First-principles data

Compound	Case	Method	Remark	Result
hydroxylated m-ZrO₂(1̄11) slab carrying 4.5 bridging OH per nm²	reaction O-H* + HfCp(OMe)3 → O-Hf(C5H5)(OMe)2* + MeOH (HfCp(OMe)3 = (cyclopentadienyl)trimethoxohafnium), surface cell area 1.33 nm²	optB88-vdW//r2SCAN+rVV10	r2SCAN+rVV10 missed its lab check on barriers; a lower path may exist; includes a rearrangement of the surface	activation energy from the adsorbed state 1.05 eV
InGaZnO₄ in a low-density amorphous state at 5.53 g/cm³	Ga atom (neighbours O at 1.83, 1.87, 1.88 and 2.34 Å; H at 1.69 Å; nearest metal Ga at 2.93 Å; 1.69 Å from the defect) at an O vacancy holding one H (charge +1; as H on metal; the missing O was bonded to 1 In, 1 Ga and 2 Zn; nearest metals Ga at 1.9 Å, Zn at 2.0 Å, In at 2.3 Å, Zn at 2.6 Å and Ga at 3.5 Å)	r²SCAN	such values missed their lab check; a learned potential made the glass	quadrupole interaction constant C_Q of the ⁷¹Ga nucleus 20.3 MHz; η (EFG) 0.51
the first intermediate in the aqueous cleavage of the Si-O bond of SiF3-OSi(OSiH3)3 (a cluster model of SiO2) by water	3 further explicit waters, in pure water, associative path; at this point: adduct	B3LYP-D4/C-PCM	-	interatomic distance r(Si-O) for the bond to the departing group 1.641 angstrom
PH₂(ads) on hex. MoSi₂(101̄1) (Si-term.)	-	optB88-vdW//rev-vdW-DF2	the same calculation in rev-vdW-DF2 missed its lab check; the surface itself rearranges	formation energy referenced to gas-phase PH₃ and H₂ -1.44 eV
a shorted capacitor of tetragonal (P4mm) PbTiO3 (001) between SrO-ended SrRuO3(001) electrodes	17 cation planes thick, ending in TiO2, at -2% biaxial strain, cubic perovskite SrRuO3 strained to fit the film, abrupt single-domain model, planes counted from the interface that the polarization points away from	r2SCAN+rVV10	not checked against measurements	mean cation Bader charge q_Bader in cation plane 13 2.30 e; mean cation Bader charge q_Bader in cation plane 14 1.43 e; mean cation Bader charge q_Bader in cation plane 15 2.29 e; mean cation Bader charge q_Bader in cation plane 16 1.43 e; mean cation Bader charge q_Bader in cation plane 17 2.26 e
the gas-phase dissociative ionization e⁻ + Ir(CO)(CNMe) → Ir(CO) + CNMe⁺ + 2 e⁻	CNMe: methyl isocyanide	B2GP-PLYP-D3(BJ)//ωB97X-D3(BJ)	not checked against measurements	reaction threshold energy from thermochemistry at 0 K 13.71 eV
bare Ru(0001)	reaction HfCp(NMe2)3 → C11H22HfN3* + H* (by C-H scission; HfCp(NMe2)3 = (cyclopentadienyl)tris(dimethylamido)hafnium) at a full inhibitor layer of butanal (bound by butanal → C4H7O* + ½ H2; 3.8 per nm²), 1.57 nm² cell, gas at 10 Pa	transition-state theory on r2SCAN+rVV10	not checked against measurements; an unconfirmed saddle; with estimated vibrations	activation energy of the reaction from the adsorbed state, from the local Arrhenius slope at 250 °C 0.95 eV; base-10 logarithm of the Arrhenius A factor for reaction from the adsorbed precursor state in s⁻¹ at 250 °C 8.4; decadic logarithm of the rate coefficient in s⁻¹ for reaction out of the adsorbed state at 250 °C -0.8; log10 of the reaction probability per surface collision at 250 °C -13.6
an adlayer of atomic Cl on Cu(111)	0.9 nm² cell	rev-vdW-DF2	-	WF at 5.5 per nm² 5.56 eV; mean Bader partial charge summed over each adsorbate, at 5.5 adsorbates per square nanometer -0.48 e; WF at 6.7 per nm² 5.69 eV; mean Bader partial charge summed over each adsorbate, at 6.7 adsorbates per square nanometer -0.47 e; WF at 7.8 per nm² 5.87 eV; mean Bader partial charge summed over each adsorbate, at 7.8 adsorbates per square nanometer -0.46 e
[Fe(OH)₄]²⁻(aq)	tetrahedral, quintet	ωB97M-V/SMD//B3LYP-D4 with no outer waters	-	HOMO energy -6.784 eV; ε_LUMO (orbital may be diffuse) 0.907 eV; solvation energy ΔE_solv in implicit solvent -957.5 kJ mol⁻¹; μ about the COM 3.61 D
wurtzite GaN	interstitial F adjacent to N-site P, charge 0, spin 1/2, about Cs symmetry, nucleus: Ga with 4 N at 1.96 to 1.98 Å, 3.18 Å from the atom with the most spin	r2SCAN on HSE06 geometries	this charge is never the stable one; rough, as it's sensitive to the k-mesh; the isotropic part lacks core polarization; in a test radical the isotropic part was over 25% off the all-electron value	⁶⁹Ga isotropic hyperfine coupling -6.61 MHz; axial hyperfine coupling constant b of ⁶⁹Ga (with A∥ = a + 2b) 0.42 MHz
4H-SiC	native C interstitial adjacent to Si-site P, 4H polytype, charge 0, spin 1/2, on the hexagonal site of Si, about Cs symmetry, nucleus: P with 4 C at 1.67 to 1.82 Å, part of the defect, 1.67 Å from the atom with the most spin	HSE	the isotropic part lacks core polarization	eigenvalue of A(³¹P) closest to zero -54.3 MHz; median-magnitude eigenvalue of A(³¹P) -57.3 MHz; ³¹P principal hyperfine coupling constant (largest in magnitude) -67.3 MHz
uncovered (110) face of molybdenum	C atom (bonded to 2 H, C and Ru, and to 3 Mo of the surface) of intact adsorbed (2,4-dimethylpentadienyl)(ethylcyclopentadienyl)ruthenium, coverage = 0.89/nm2	r2SCAN on r2SCAN+rVV10 geometries	partly dissociated, with a bond stretched by over 18%	C Bader charge (ground state) -0.50 e; Bader charge of C with the core hole (hole charge included) -1.18 e; gain in QTAIM electron population of the adsorbate due to the core hole (exaggerates the charge transfer) 0.79